Calculated properties

Formula, Symmetry, Case, Functional, Remark, Work function φ [eV], observed
rhombohedral IrAl(11-20), "R-3m, rhombohedral", 8.4 Å thick, r²SCAN, -, 4.47, -
AlZr2N MAX phase(10-10), -, 11.2 Å thick, GGA-PBEsol, -, 3.87, -
α-iron(001), -, 7.0 Å thick, GGA-PBEsol, -, 3.99, "work function = 4.68 eV (bcc, single crystal, (001) face)"
tetragonal Bi2GaIn(001), "P-4m2, tetragonal", 14.2 Å thick, GGA-PBEsol, "doubtful: the k-mesh, or the interpolation on it, may be too coarse", 4.21, -
trigonal TiAl (titanium aluminide), "P-3m1, trigonal", "(10-10) slab, 5.1 Å thick", r²SCAN, -, 4.23, -
Ni4GeSi, Pmn21, "(100) surface, 7.5 Å film", LDA, -, 5.21, -
MoWTe3S, -, two-dimensional crystal, GGA-PBE, doubtful, 4.92, -
cubic zirconium carbide(001), -, 7.1 Å thick, RPBE, -, 3.66, ZrC (Fm-3m): work function = 3.8 eV
rhombohedral GaP (gallium phosphide), "R-3m, rhombohedral", "(0001) slab, 19.3 Å thick", GGA-PBE, -, 4.56, GaP (F-43m): work function = 4.8 eV
tetragonal NiRuHf2(110), "P4/mmm, tetragonal", 8.9 Å thick, GGA-PBEsol, -, 4.20, -
ZrTiInN, P-6m2, "(11-20) surface, 6.4 Å film", r²SCAN, -, 3.32, -
orthorhombic Ni2GeSi(100), "Pmn2_1, orthorhombic", 10.1 Å thick, GGA-PBEsol, -, 4.79, -